Crystal, Symmetry, Theory, Result
Ti₃RhCo₅Ir₃ intermetallic, P2/m, PET-OMat-S (machine-learned potential), isotropic shear modulus μ (Hill approximation) 121.5 GPa; Young's modulus E in the Hill approximation 306.7 GPa; highest Γ-point phonon frequency of the simulation cell 272.5 cm-1; mixing enthalpy with respect to P2/m Ti₃RhCo₈ and P2/m Ti₃RhIr₈ -13.99 meV per atom; VRH Poisson's ratio 0.263; longitudinal acoustic velocity (polycrystalline average) 5.598 km s⁻¹
Hf2TiSnZn2N2, Amm2, PET-OMAD-S (machine-learned potential), isotropic shear modulus μ (Hill approximation) 49.58 GPa; Young's modulus E in the Hill approximation 129.4 GPa; highest Γ-point phonon frequency of the simulation cell 457.8 cm-1; VRH Poisson's ratio 0.305; longitudinal acoustic velocity (polycrystalline average) 4.247 km s⁻¹; polycrystalline shear wave velocity 2.251 km s⁻¹